Simulation summary

1. a free-standing (100) film of 6 cation layers cut from polar orthorhombic (Pca21) Hf0.5Zr0.5O2, polar axis c, Hf and Zr in alternate planes, 1×2 cell, bare, doped with 1 Sr for Hf and 1 O vacancy per 51 Å² cell, dopants in the second cation layer at the face with the lower vacuum level before doping: r2SCAN+rVV10 (remark: not checked against measurements; includes a lasting rearrangement of the host) energy to dissolve NaCl-structure SrO in the host and precipitate monoclinic HfO2 0.631 eV per Sr, change with doping in E_vac(high) − E_vac(low), with high and low denoting the faces as ranked before doping 0.33 eV